{"formula": "unsupported 8-cation-layer HfO2 (011) slab cleaved from the monoclinic P21/c phase", "case": "3 O replaced by 2 F apiece on each surface per 37 Å² cell", "xc": "r²SCAN+rVV10", "remark": "not checked against measurements", "effective CN in cation plane 1, numbered from the surface inward and averaged over both faces": 6.0, "effective CN in cation plane 2, numbered from the surface inward and averaged over both faces": 6.9, "effective CN in cation plane 3, numbered from the surface inward and averaged over both faces": 6.7, "effective CN in cation plane 4, numbered from the surface inward and averaged over both faces": 6.8}
{"formula": "free-standing Hf0.5Zr0.5O2 slab (parent phase: polar orthorhombic Pca21, orientation: (001), cation layers: 6)", "case": "polar c axis, alternating Hf and Zr planes, 1 NH3 adsorbed on each surface per 26 Å² cell, surfaces labeled by the as-cut polarization", "xc": "r²SCAN+rVV10", "remark": "not checked against measurements; the film left that phase as it relaxed, and what it became depends on the search", "effective coordination number (ECoN) of cation layer 1 from the positive polar face": 6.0, "effective coordination number (ECoN) of cation layer 2 from the positive polar face": 6.7, "effective coordination number (ECoN) of cation layer 3 from the positive polar face": 6.8, "effective coordination number (ECoN) of cation layer 4 from the positive polar face": 6.8, "effective coordination number (ECoN) of cation layer 5 from the positive polar face": 6.7, "effective coordination number (ECoN) of cation layer 6 from the positive polar face": 5.8}
{"formula": "free-standing ZrO2 slab (parent phase: polar orthorhombic Pca21, orientation: (011), cation layers: 8)", "case": "polar axis along c, 1 HF adsorbed on each surface per 38 Å² cell", "xc": "r²SCAN+rVV10", "remark": "not checked against measurements; it may have no barrier to the lower form; only metastable", "effective coordination number (ECoN) of cation layer 1 from the positive polar face": 5.7, "effective coordination number (ECoN) of cation layer 2 from the positive polar face": 6.9, "effective coordination number (ECoN) of cation layer 3 from the positive polar face": 6.3, "effective coordination number (ECoN) of cation layer 4 from the positive polar face": 6.4, "effective coordination number (ECoN) of cation layer 5 from the positive polar face": 6.3, "effective coordination number (ECoN) of cation layer 6 from the positive polar face": 6.6}